crystal, space group, system, functional, remark, result
As2 Rh2 Sr1(101), I4/mmm, slab thickness = 19.1 Å, HISS, -, DOS within ~0.2 eV of EF 0.284 states/eV per atom
Al1 Au4, I4/m, -, HSE06, -, DOS within ~0.2 eV of EF 0.236 states/eV per atom
Ir2Pt, P-3m1, "(0001) surface, 6.7 Å film", rev-vdW-DF2, -, DOS within ~0.2 eV of EF 1.714 states/eV per atom
ZrPd2Si2, Cmc21, "(010) surface, 22.4 Å film", HSE06, -, DOS within ~0.2 eV of EF 0.323 states/eV per atom
Ti6NO2, P-31m, "(11-20) surface, 10.2 Å film", PBEsol+U, -, DOS within ~0.2 eV of EF 0.985 states/eV per atom
Ga2 La1 Ni1 Rh1(100), P4/nmm, slab thickness = 4.3 Å, GGA-PBEsol, doubtful, DOS within ~0.2 eV of EF 0.535 states/eV per atom
Lu1 Rh1 Sn1(10-10), P-62m, slab thickness = 19.5 Å, HSE12s, -, DOS within ~0.2 eV of EF 0.494 states/eV per atom
B1 Mo1 Ta1, -, "(001)-oriented film, thickness ≈ 8 Å, indices referred to the ordered cell", vdW-DF3-opt1, -, DOS within ~0.2 eV of EF 0.703 states/eV per atom
PdAgSn4, P4/mmm, "(101) surface, 3.8 Å film", r²SCAN, doubtful, DOS within ~0.2 eV of EF 0.504 states/eV per atom
Ga2 In2 La3(010), C2/m, slab thickness = 8.3 Å, BEEF-vdW, -, DOS within ~0.2 eV of EF 1.009 states/eV per atom
Bi2 Li3 Sm1(11-20), P-3m1, slab thickness = 7.0 Å, GGA-PBEsol, -, DOS within ~0.2 eV of EF 1.938 states/eV per atom; spin polarization P close to the Fermi level 76.17 %; maximum site-projected spin moment 5.625 μB
As1 C2 P1 Ti4, P-6m2, -, r²SCAN, -, DOS within ~0.2 eV of EF 0.616 states/eV per atom